Computed values

| crystal | space group | system | method | remark | axial ⁹¹Zr hyperfine coupling b (A∥ = a + 2b) [MHz] |
|---|---|---|---|---|---|
| monoclinic ZrO2 | P21/c | La on Zr's site next to a vacancy of O, charge -2, spin 1/2, on the O site with 3 Zr at a mean 2.09 Å, about C1 symmetry, nucleus: Zr with 7 O at 2.11 to 2.26 Å, 3.27 Å from the atom with the most spin | r2SCAN on HSE06 geometries | hardly checked against measurements for such a metal; the orbital term is left out, and may be large; the isotropic part lacks core polarization; in a test radical the isotropic part was over 25% off the all-electron value | -5.52 |